When NaFrF₂ (space group No. 129) is calculated with r2SCAN, the Fr-site Vzz is 10.3 ×10²¹ V/m², the francium electric field gradient (EFG) asymmetry parameter is 0.00, the Na-site Vzz is 0.55 ×10²¹ V/m², the sodium electric field gradient (EFG) asymmetry parameter is 0.00, the Na quadrupolar coupling constant CQ (absolute value) is 1.39 MHz and the highest-frequency Na NQR line is 0.693 MHz.
When Zn₂Ni₃Ca (space group No. 191) is calculated with r2SCAN, the Ca-site Vzz is 1.08 ×10²¹ V/m², the calcium electric field gradient (EFG) asymmetry parameter is 0.00, the Ca quadrupolar coupling constant CQ (absolute value) is 1.06 MHz, the highest-frequency Ca NQR line is 0.228 MHz, the Ni-site Vzz is -3.06 ×10²¹ V/m² and the nickel electric field gradient (EFG) asymmetry parameter is 0.16.
We ran r2SCAN on ordered Mg₀.₂Zn₀.₈Cu₃ (space group No. 123) and found that its Mg-site Vzz is 0.20 ×10²¹ V/m², its magnesium electric field gradient (EFG) asymmetry parameter is 0.00, its Mg quadrupolar coupling constant CQ (absolute value) is 0.969 MHz and its highest-frequency Mg NQR line is 0.291 MHz.
We ran r2SCAN+rVV10 on SnN₂Se₂ (space group No. 12) and found that its Sn-site Vzz is -0.26 ×10²¹ V/m², its tin electric field gradient (EFG) asymmetry parameter is 0.11, its N-site Vzz is -11.4 ×10²¹ V/m², its nitrogen electric field gradient (EFG) asymmetry parameter is 0.01, its N quadrupolar coupling constant CQ (absolute value) is 5.65 MHz and its highest-frequency N NQR line is 4.25 MHz.
When C₁₆H₁₅CdClN₂O₂S (space group No. 2) is calculated with r2SCAN+rVV10, the Cd-site Vzz is -5.34 ×10²¹ V/m², the cadmium electric field gradient (EFG) asymmetry parameter is 0.94, the S-site Vzz is 21.1 ×10²¹ V/m², the sulfur electric field gradient (EFG) asymmetry parameter is 0.24, the S quadrupolar coupling constant CQ (absolute value) is 35.3 MHz and the highest-frequency S NQR line is 17.8 MHz.
We ran r2SCAN+U on Li₂FeCrP₂O₈ (space group No. 11) and found that its Fe-site Vzz is 17.8 ×10²¹ V/m², its iron electric field gradient (EFG) asymmetry parameter is 0.40, its Cr-site Vzz is -8.26 ×10²¹ V/m², its chromium electric field gradient (EFG) asymmetry parameter is 0.28, its Cr quadrupolar coupling constant CQ (absolute value) is 30.0 MHz and its highest-frequency Cr NQR line is 15.2 MHz.
When MgTi2FeIr2Ga2 (space group P-4m2) is calculated with r2SCAN, the Mg-site Vzz is 0.22 ×10²¹ V/m², the magnesium electric field gradient (EFG) asymmetry parameter is 0.00, the Mg quadrupolar coupling constant CQ (absolute value) is 1.05 MHz, the highest-frequency Mg NQR line is 0.316 MHz, the Ti-site Vzz is -1.39 ×10²¹ V/m² and the titanium electric field gradient (EFG) asymmetry parameter is 0.80.
When Cu₂EuBaS₂F₂ (space group No. 99) is calculated with r2SCAN, the F-site Vzz is -1.99 ×10²¹ V/m² and the fluorine electric field gradient (EFG) asymmetry parameter is 0.53.
When Ga₃Ni₄Si (space group No. 146) is calculated with r2SCAN, the Ga-site Vzz is -5.43 ×10²¹ V/m², the gallium electric field gradient (EFG) asymmetry parameter is 0.12, the Ga quadrupolar coupling constant CQ (absolute value) is 22.5 MHz, the highest-frequency Ga NQR line is 11.3 MHz, the Si-site Vzz is -3.69 ×10²¹ V/m² and the silicon electric field gradient (EFG) asymmetry parameter is 0.00.
We ran r2SCAN on La2Pd17 (space group R-3m) and found that its La-site Vzz is 4.13 ×10²¹ V/m², its lanthanum electric field gradient (EFG) asymmetry parameter is 0.00, its La quadrupolar coupling constant CQ (absolute value) is 20.5 MHz and its highest-frequency La NQR line is 4.40 MHz.
When YSc3As4 (space group Cmmm) is calculated with r2SCAN, the Y-site Vzz is -0.24 ×10²¹ V/m² and the yttrium electric field gradient (EFG) asymmetry parameter is 0.72.
When NbSrF₆ (space group No. 5) is calculated with r2SCAN, the Sr-site Vzz is 5.40 ×10²¹ V/m², the strontium electric field gradient (EFG) asymmetry parameter is 0.31, the Sr quadrupolar coupling constant CQ (absolute value) is 39.8 MHz, the highest-frequency Sr NQR line is 6.58 MHz, the Nb-site Vzz is -10.9 ×10²¹ V/m² and the niobium electric field gradient (EFG) asymmetry parameter is 0.22.
We ran r2SCAN on O3-type sodium chromium disulfide and found that its Na-site Vzz is -0.43 ×10²¹ V/m², its sodium electric field gradient (EFG) asymmetry parameter is 0.00, its Na quadrupolar coupling constant CQ (absolute value) is 1.08 MHz, its highest-frequency Na NQR line is 0.540 MHz, its Cr-site Vzz is 0.95 ×10²¹ V/m² and its chromium electric field gradient (EFG) asymmetry parameter is 0.00.
We ran r2SCAN+rVV10 on Rb2KMg2Cl7 (space group I4/mmm) and found that its Rb-site Vzz is -1.08 ×10²¹ V/m², its rubidium electric field gradient (EFG) asymmetry parameter is 0.00, its Rb quadrupolar coupling constant CQ (absolute value) is 3.48 MHz, its highest-frequency Rb NQR line is 1.74 MHz, its K-site Vzz is 0.168 ×10²¹ V/m² and its potassium electric field gradient (EFG) asymmetry parameter is 0.00.
We ran r2SCAN on Co₅Fe (space group No. 189) and found that its Fe-site Vzz is 0.45 ×10²¹ V/m² and its iron electric field gradient (EFG) asymmetry parameter is 0.00.
When LiTlTc2O8 (space group C2/m) is calculated with r2SCAN, the Tc-site Vzz is 1.37 ×10²¹ V/m², the technetium electric field gradient (EFG) asymmetry parameter is 0.40, the Tc quadrupolar coupling constant CQ (absolute value) is 4.26 MHz and the highest-frequency Tc NQR line is 0.701 MHz.